Calculations on Cs2ScAlC4O12 [P-1, No. 2] with evGW0@r2SCAN yield a theoretical E_gap of 7.50 eV.
Calculations on Fe2NiPd [P4/mmm] with DFT (r2SCAN) yield a theoretical E_gap of 0.00 eV.
Calculations on the barium bismuth bromide Ba2BiBr [R-3m, No. 166] with GW (G0W0 from r2SCAN) yield a theoretical E_gap of 1.84 eV.
With r2SCANh, we obtain for BeTe [F-43m] (+2.25% shear strain between [110] and [001]) a theoretical E_gap of 2.72 eV. As measured, unstrained BeTe (F-43m) has a band gap of 2.8 eV (indirect).
With LAK, we obtain for PtTe2O8 [C2/m, No. 12] a theoretical E_gap of 1.81 eV.
Calculations on the potassium yttrium bismuth sulfide K2YBiS4 [P2/m, No. 10] with PBE0 yield a theoretical E_gap of 3.54 eV.
With HSE06+D3(BJ), we obtain for the titanium tin platinum telluride TiSnPtTe6 [R3, No. 146] a theoretical E_gap of 0.00 eV.
With LDA+SOC, we obtain for the Ta-Ru-Co-Ni compound Ta2Ru4CoNi [P4/mmm, No. 123] (uniaxially strained by -3% along [001]) a theoretical E_gap of 0.00 eV.
With hybrid DFT (HSE06), we obtain for the lanthanum palladium aluminum silicide La2Pd4Al3Si [P-4m2, No. 115] ((100)-plane biaxial strain: +2.4%) a theoretical E_gap of 0.00 eV.
With B1WC, we obtain for LiKSO4 [I-4, No. 82] a theoretical E_gap of 7.21 eV.
Calculations on the sodium lutetium telluride NaLuTe2 [P3m1, No. 156] (P3m1 ordered phase, 38% dissimilar pairs) with hybrid DFT (HSE06) yield a theoretical E_gap of 0.00 eV.
With hybrid DFT (HSE06), we obtain for MoVTe4 [P-3m1] a theoretical E_gap of 0.50 eV.